Computed values

Crystal, Method, Remark, Result
HI adsorbed on the Mo/N-terminated (001) surface of β-Mo2N, rev-vdW-DF2, -, smallest bond length between I of the adsorbate and Mo of the surface 2.92 Å; d_I–H of the adsorbed species 1.77 Å
SiI(CH3)2 on Mo(110), rev-vdW-DF2, "some starts fell apart, so it may be short-lived", smallest bond length between I of the adsorbate and Mo of the surface 2.85 Å; longest intra-adsorbate C-Si bond length 1.93 Å; d_Si–I of the adsorbed species 2.88 Å
SiHI3 surface species on a Mo3Si(110) slab with silicon termination, rev-vdW-DF2, -, smallest bond length between I of the adsorbate and Mo of the surface 2.90 Å; shortest Si_ads–Si_surf distance 2.42 Å; longest intra-adsorbate I-Si bond length 2.77 Å; d_Si–H of the adsorbed species 1.50 Å
atomic I adsorbed on Mo/Si-terminated tetragonal MoSi2(110), rev-vdW-DF2, -, smallest bond length between I of the adsorbate and Mo of the surface 2.77 Å